Computed values

crystal; space group; functional; result
CuRh₃Ti₂; P4/mmm, tetragonal; r²SCAN; "G-modulus 58 GPa; Young modulus 159 GPa"
Au₄Ga₇Y₃; C2/m, monoclinic; r²SCAN; magnetic moment per atom 0.00 μ_B/atom